ωB97X-D3(BJ) gives gaseous GaMe3(thf)⁻ (doublet, in loosely held pieces, anion of: trimethyl(tetrahydrofuran)gallium) (remark: the ion is at best metastable) a closest Ga-C distance of 2.035 Å and an interatomic distance d(Ga-O) of 5.550 Å.